## NaLaZr2O6 in Pmn21
PBEsol results
energy relative to the R3 phase: -16.27 meV per atom